With r2SCAN on HSE06 geometries, we obtain for Cu$_{Zn}$-H$_{i}$ in wurtzite ZnO (charge +1, spin 1/2, about Cs symmetry, nucleus: Zn with 4 O at 1.97 to 2.02 Å, 3.56 Å from the atom with the most spin) (remark: the isotropic part lacks core polarization) an isotropic hyperfine coupling constant of ⁶⁷Zn of -1.04 MHz and a Zn-67 anisotropic HFCC A$_{dip}$ (A∥ = A$_{iso}$ + 2A_dip) of 1.03 MHz.

Calculations on Zn$_{In}$-V$_{In}$ in c-In$_{2}$O$_{3}$ (charge -1, spin 1/2, on the In site with 6 O at a mean 2.18 Å and the In site with 6 O at a mean 2.19 Å, about C1 symmetry, nucleus: Zn with 5 O at 2.04 to 2.17 Å, part of the defect, 2.73 Å from the atom with the most spin) with DD-PBE0 on HSE06 geometries (remark: the isotropic part lacks core polarization) yield an isotropic hyperfine coupling constant of ⁶⁷Zn of -2.15 MHz and a Zn-67 anisotropic HFCC A$_{dip}$ (A∥ = A$_{iso}$ + 2A_dip) of 0.30 MHz.